Task: estimate the BEEF-vdW result for Pu2InGe (P4/mmm) (remark: not the ground state).
Answer: enthalpy of formation -0.4 eV per atom

Q: What does SevenNet-l3i5 (machine-learned potential) give for Lu6TeO12 (No. 148) (on the lattice of Bi6TeO12)?
A: The Voigt–Reuss–Hill shear modulus is 25.35 GPa, the VRH Young's modulus is 62.44 GPa, the stiffness matrix element C11 is 61.14 GPa, the stiffness matrix element C12 is 8.02 GPa, the stiffness matrix element C13 is 61.25 GPa and the stiffness matrix element C33 is 136.1 GPa.